Compound & Symmetry & System & Functional & Surface energy [J/m2] \\
\hline
(010) Ti2CSi surface & Pmc21, #26 & 4.7-Å-thick slab & DFT (PBEsol) & 2.34 \\